First-principles data

EuIn2Si2 in P4mm, tetragonal, keeping the CaIn2Si2 lattice
functional: DFT-PBEsol
net spin moment: 1.38 μB/atom